First-principles data

With r2SCAN, we obtain for a sheet of TaMoS₂Se₂ an average DOS within approximately ±0.2 eV of the Fermi level of 0.450 states/eV per atom.
Calculations on Gd₂C (R3̄m) with r2SCAN yield an average DOS within approximately ±0.2 eV of the Fermi level of 0.419 states/eV per atom, a mean carrier speed at the Fermi energy of 3.428 10⁵ m/s, a spin polarization around the Fermi energy of 5.46 %, a modulus of rigidity (Hill average) of 27.00 GPa, a Young's modulus E in the Hill approximation of 68.60 GPa and an elastic stiffness constant C11 of 133.9 GPa.
Calculations on RuO₂ (P4₂/mnm) ([100], [001] shear strain component = +4.5%) with LDA (VWN) yield an average DOS within approximately ±0.2 eV of the Fermi level of 0.595 states/eV per atom.
Calculations on CoPd₄Ni₂Cu (P4mm) (+2% equibiaxial strain in (001)) with HSE06 (remark: doubtful: it relaxed to a cell whose proportions differ from the given one's by over 8%) yield an average DOS within approximately ±0.2 eV of the Fermi level of 0.418 states/eV per atom, a spin polarization around the Fermi energy of -58.13 %, a largest local spin magnetic moment μ_spin of 2.310 μB, a total energy per atom referenced to zero strain of 2.355 meV per atom and an average in-plane stress (tensile positive) of 0.124 GPa.
With PBEsol, we obtain for NbAu₆Ag (C2/m) (-3.6% [001] uniaxial strain) an average DOS within approximately ±0.2 eV of the Fermi level of 0.462 states/eV per atom, a total energy per atom referenced to zero strain of 4.758 meV per atom and a σ_uniaxial (tensile > 0) of -2.397 GPa.
With WC, we obtain for BaPdZn₃ (Pm3̄m) (external pressure of 4 GPa) an average DOS within approximately ±0.2 eV of the Fermi level of 0.532 states/eV per atom.
Calculations on Pd5PbP (P4/mmm) with PBEsol yield an average DOS within approximately ±0.2 eV of the Fermi level of 0.407 states/eV per atom.
Calculations on Mg₄IrPtAl₂ (P6̄m2) (+1% equibiaxial strain in (0001)) with r2SCAN yield an average DOS within approximately ±0.2 eV of the Fermi level of 0.459 states/eV per atom and an average in-plane stress (tensile positive) of 2.271 GPa.
With HISS, we obtain for Y₆NiGe₂ (P6̄2m) (+2% equibiaxial strain in (101̄0)) an average DOS within approximately ±0.2 eV of the Fermi level of 0.858 states/eV per atom.
With HSE06, we obtain for La4CoBi2 (I4/mmm) an average DOS within approximately ±0.2 eV of the Fermi level of 0.647 states/eV per atom.
With SOGGA, we obtain for Ba₂SnPbO₆ (P4/mmm) an average DOS within approximately ±0.2 eV of the Fermi level of 0.229 states/eV per atom.
With vdW-DF3-opt1, we obtain for Rb2WClI2Br3 (Fmm2) (+0.5% uniaxial strain along [100]) an average DOS within approximately ±0.2 eV of the Fermi level of 1.204 states/eV per atom.
Calculations on AmO₂ (Fm3̄m) (+1.5% equibiaxial strain in (001)) with PBEsol (remark: doubtful) yield an average DOS within approximately ±0.2 eV of the Fermi level of 0.982 states/eV per atom, a mean carrier speed at the Fermi energy of 1.860 10⁵ m/s and a spin polarization around the Fermi energy of 100 %.
With PBEsol, we obtain for GdGa₂ (P6/mmm) an average DOS within approximately ±0.2 eV of the Fermi level of 0.474 states/eV per atom, a mean carrier speed at the Fermi energy of 5.186 10⁵ m/s, a spin polarization around the Fermi energy of -18.48 % and a largest local spin magnetic moment μ_spin of 6.845 μB.
Calculations on HfNbS₄ (P2/m) with MS-B86bl yield an average DOS within approximately ±0.2 eV of the Fermi level of 0.392 states/eV per atom.
With OFR2, we obtain for Zr2Sn (I4/mcm) an average DOS within approximately ±0.2 eV of the Fermi level of 0.471 states/eV per atom.